crystal  space group  experiment  theory  static dielectric constant κ
C<sub>2</sub>H<sub>7</sub>GdO<sub>8</sub>S  P-1, triclinic  -  r²SCAN+rVV10 and HSE06  6
SrMg3SiN4  I41/a  -  DFT-r2SCAN  17
Na2BaCoV2O8  P-3  -  r²SCAN+U and HSE06  12
Al<sub>3</sub>Sn(BO<sub>3</sub>)<sub>4</sub>  R32, rhombohedral  -  r²SCAN and HSE06  15
Ag2ZnSnTeS3  Cm  -  r²SCAN and r²SCAN+rVV10  11
ZnIn2Se4  P-42m  -  r²SCAN and r²SCAN+rVV10  10
lanthanum yttrium selenide (LaYSe<sub>3</sub>)  Pnma, orthorhombic  -  r²SCAN and r²SCAN+rVV10  18
stannous sulfide (SnS)  P-1, triclinic  SnS (orthorhombic, distorted NaCl, Pnma): static permittivity 32  r²SCAN and r²SCAN+rVV10  53
CaWO4  I41/amd  CaWO4 (I41/a): static permittivity 10 (ceramic, microwave frequency)  DFT-r2SCAN  8
magnesium palladium fluoride (MgPd<sub>2</sub>F<sub>8</sub>)  C2/m, monoclinic  -  r²SCAN and HSE06  6
magnesium manganese sulfide (Mg<sub>4</sub>MnS<sub>5</sub>)  C2/m, monoclinic  -  r²SCAN and HSE06  16
PbFe<sub>3</sub>(P<sub>2</sub>O<sub>7</sub>)<sub>2</sub>  P2<sub>1</sub>/c, monoclinic  -  r²SCAN+U and HSE06  12
TlNbOBr<sub>4</sub>  C2, monoclinic  -  r²SCAN and r²SCAN+rVV10  14
AgGa<sub>3</sub>As<sub>2</sub>Se<sub>2</sub>  P-4m2, tetragonal  -  DFT-r2SCAN  12
HfB2O5  P21/c  -  DFT-r2SCAN  11
AgBi2O3F  P21/m  -  r²SCAN and r²SCAN+rVV10  42
BaLaAuTeSe<sub>2</sub>  Cmcm, orthorhombic  -  r²SCAN and r²SCAN+rVV10  16
potassium zinc telluride (K<sub>2</sub>ZnTe<sub>2</sub>)  Ibam, orthorhombic  -  r²SCAN and r²SCAN+rVV10  8
8H-zinc monosulfide  P6<sub>3</sub>mc, hexagonal  ZnS (phase not stated): static permittivity 8.3 (300 K)  DFT-r2SCAN  8
AuGeP  C2  -  DFT-r2SCAN  22
barium gadolinium chloride (BaGdCl<sub>5</sub>)  C2/c, monoclinic  -  r²SCAN+rVV10 and HSE06  12
Zr3N4  Pnma  Zr3N4 (amorphous): static permittivity 36 (film, grown by atomic layer deposition)  DFT-r2SCAN  57
magnesium tungsten oxide (MgW<sub>4</sub>O<sub>12</sub>)  P1, triclinic  -  r²SCAN+U and HSE06  39
CN  Pnnm, orthorhombic  -  DFT-r2SCAN  7